Calculated properties

* Ti-substituted Pca2₁ Hf0.75Zr0.25O2, 3.12% of cation sites, stress-free, one quasi-random Hf23Zr8TiO64 cell, uniform polarization reversal through the tetragonal structure: HSE06 on r2SCAN+rVV10 geometries computed band gap (at the transition state) 5.04 eV